First-principles data

Formula & Symmetry & Functional & Result \\
\hline
NaY(CO3)2 & I222 & DFT-r2SCAN & density 2.39 g/cm³; cohesive energy 5.99 eV/atom \\
LiGdSn2 & Cmcm & DFT-r2SCAN & density 7.07 g/cm³; energy above competing phases 73 meV/atom; cohesive energy 3.56 eV/atom; states at Fermi level 0.30 per eV per atom \\
ordered Hg0.25Cd0.75Te & P-43m & r2SCAN+rVV10 & density 6.28 g/cm³; energy above competing phases 4 meV/atom; cohesive energy 2.27 eV/atom \\
KNi2Ge2 & I4/mmm & DFT-r2SCAN & density 4.95 g/cm³; cohesive energy 3.75 eV/atom; states at Fermi level 0.524 per eV per atom \\
ordered Sr3W0.5Mo0.5O6 & R-3 & DFT-r2SCAN & density 5.19 g/cm³; energy above competing phases 25 meV/atom; cohesive energy 5.83 eV/atom \\
TmLuS3 & R3 & DFT-r2SCAN & density 5.87 g/cm³; energy above competing phases 17 meV/atom \\
TlLuS2 & R-3m & r2SCAN+rVV10 & density 7.49 g/cm³; cohesive energy 4.96 eV/atom \\
ThNi3Pt2 & Cmmm & DFT-r2SCAN & density 14.19 g/cm³; energy above competing phases -13 meV/atom; cohesive energy 5.89 eV/atom; states at Fermi level 0.70 per eV per atom \\
MoPtSi & P-62m & DFT-PBE & density 11.96 g/cm³; energy above competing phases 81 meV/atom; cohesive energy 5.93 eV/atom; states at Fermi level 0.77 per eV per atom \\
Co2Zn2GaAl3 & C2/m & DFT-PBE & density 5.40 g/cm³; energy above competing phases 32 meV/atom; cohesive energy 3.45 eV/atom; states at Fermi level 0.24 per eV per atom \\
Rh2TeBr5 & P-1 & r2SCAN+D4 & density 5.89 g/cm³ \\
KCo2F7 & I4/mmm & r2SCAN+U & density 3.98 g/cm³; energy above competing phases 60 meV/atom \\
Ca3CrN3 & Cmcm & DFT-r2SCAN & density 3.30 g/cm³; energy above competing phases -56 meV/atom; cohesive energy 4.53 eV/atom \\
KCrBr3 & Cc & r2SCAN+rVV10 & density 3.86 g/cm³; energy above competing phases 12 meV/atom; cohesive energy 3.20 eV/atom \\
PtBiSb & Pca2_1 & r2SCAN+rVV10 & density 12.10 g/cm³; energy above competing phases 11 meV/atom; cohesive energy 4.21 eV/atom; states at Fermi level 0.18 per eV per atom \\
TiPN3 & C2/c & r2SCAN+rVV10 & density 4.11 g/cm³; energy above competing phases 67 meV/atom; cohesive energy 5.66 eV/atom \\